Crystal; Space group; Case; Method; Remark; Result
YInSSe; R3m, No. 160; -; SevenNet-0 (machine-learned potential); -; "G_H 15.13 GPa; Young's modulus E in the Hill approximation 39.82 GPa; C11 64.98 GPa; C12 24.34 GPa; C13 22.34 GPa; C33 57.54 GPa"
NaAgGa2S4; I-4, No. 82; -; HSE; -; formation enthalpy -0.86 eV atom⁻¹
LaRh2Zn3; P6/mmm; -1% uniaxial strain along [1-100]; vdW-DF3-opt1; -; density of states N(E) averaged over approximately E_F ± 0.2 eV 0.505 states/eV per atom
Al6AsPS4; C2/m, No. 12; -; PET-MAD-S 1.6 (machine-learned potential); -; softest optical mode frequency at q = 0 (negative if unstable) 77.97 cm^-1
YCu2GeAs; I4mm, No. 107; keeping the YRu2GeAs lattice; DFT-LDA; doubtful; density of states N(E) averaged over approximately E_F ± 0.2 eV 0.447 states/eV per atom
P; P2/m; -; r2SCAN+D3(BJ); -; softest optical mode frequency at q = 0 (negative if unstable) 159.6 cm^-1
Rb2TiCl2I4; C2/m; -; GGA-PBEsol; doubtful; static dielectric constant ε_0 15.7
Mg2EuAs2; P-3m1; -1% biaxial strain in the (0001) plane; GGA-PBEsol; -; net spin moment 1.40 μ_B/atom
Al4NAs2Sb; I-4, No. 82; -; GGA-PBEsol; -; bulk modulus K 84 GPa
Sr3OTe2; P-3m1; -; WC; -; calculated energy gap 1.19 eV
Hf2V3Co; R-3m; +2% uniaxial strain along [11-20], other dimensions held; AM05; -; density of states N(E) averaged over approximately E_F ± 0.2 eV 0.833 states/eV per atom
Pd2NiAl3; P4/mmm, No. 123; -; optB88-vdW; -; volume 13.7 Å³/atom
SnAsS3; R-3, No. 148; -; CAM-B3LYP; -; calculated energy gap 4.04 eV
HfWTi2Si4; Pm, No. 6; -; r²SCAN; -; average of the 7 shortest interatomic distances from the W site 2.647 angstrom
Sb4SSe3Te2; R3m, No. 160; -; DD-RSH-CAM+SOC; -; calculated energy gap 0.35 eV
TiCu2Al; Fm-3m; -3% uniaxial strain along [110]; DFT-LDA; -; "density of states N(E) averaged over approximately E_F ± 0.2 eV 0.399 states/eV per atom; average v_F 5.076 10⁵ m/s; E_strain 6.051 meV/atom; uniaxial tensile stress (negative in compression) -5.131 GPa"
Be2CdZn2S5; R3m, No. 160; under 8 GPa pressure; GGA-PBEsol; -; calculated direct band gap 2.237 eV
RbLiHgF6; P312; -; HSE; -; calculated energy gap 0.00 eV
Ti4IrAg; P4/mmm; -; PET-OMat-S (machine-learned potential); -; formation enthalpy -0.38 eV atom⁻¹
MgNa2SnSSe3; Cm, No. 8; -; GGA-PBEsol; doubtful; m_h* (harmonic average over directions) 1.081 m_0
Pb2HfZrO6; R3, No. 146; -; optB88-vdW; -; "m_h* (harmonic average over directions) 1.013 m_0; excess enthalpy over a mechanical mixture of R-3 PbHfO3 and R-3 PbZrO3 0.665 meV/atom"
Ba2LuBiO6; Fm-3m, No. 225; -; HSE; -; calculated direct band gap 3.447 eV
MgLu3Y2; P4/mmm, No. 123; -; PBEsol+SOC; -; density of states N(E) averaged over approximately E_F ± 0.2 eV 1.308 states/eV per atom
CdSn3O4; Amm2, No. 38; -; HSE06+D3(BJ); doubtful; calculated energy gap 0.60 eV